Calculated properties

We ran r²SCAN on Li5TlCl8 [Cmmm] and found that its G is 13 GPa and its modulus of elasticity in tension is 33 GPa.

When SrAu3Ge [P4/nmm] is calculated with r²SCAN, the formation enthalpy is -0.56 eV/atom.

We ran r²SCAN on a (010)-oriented surface of Mn2Pd3 [Cmcm] and found that its work function Φ is 4.19 eV.

We ran HSE06 on CuHg2GaS4 [I-42m] and found that its V/N is 22.3 Å³ per atom.

We ran r²SCAN on BaCoSbH2 [P6_3/mmc] and found that its formation enthalpy is -0.46 eV/atom.

We ran r2SCAN+U on Pb2WO5 [C2/m] and found that its G is 16 GPa and its modulus of elasticity in tension is 42 GPa.

When PdRhO2 [R-3m] is calculated with derived from the RPA on formation and cohesion (on r2SCAN's orbitals), the ΔEf per O atom (RPA) is -1.34 eV.

When a (11-20)-oriented surface of ZnInSbTe [R3m] is calculated with r2SCAN+rVV10, the surface energy is 0.46 J m-2.

When SiF4 [I-43m] is calculated with CCSD(T) on pairs of molecules (with Hartree-Fock, MP2 and D4 for the rest), the coupled-cluster CCSD(T) lattice energy E_latt is 28.3 kJ mol⁻¹.

When ZrTiC [Imma] is calculated with r²SCAN, the mass per unit volume is 5.43 g/cm³, the ΔE vs. competing phases is 34 meV per atom, the E_coh is 6.71 eV/atom and the electronic DOS g(EF) is 0.34 per eV per atom.

When Ca8Y [I4/mmm] is calculated with r²SCAN, the mass per unit volume is 1.81 g/cm³, the ΔE vs. competing phases is 55 meV per atom, the E_coh is 2.26 eV/atom and the electronic DOS g(EF) is 1.08 per eV per atom.

When cubic spinel ZnIn2O4 is calculated with r²SCAN, the mass per unit volume is 6.71 g/cm³, the ΔE vs. competing phases is 33 meV per atom and the E_coh is 4.28 eV/atom.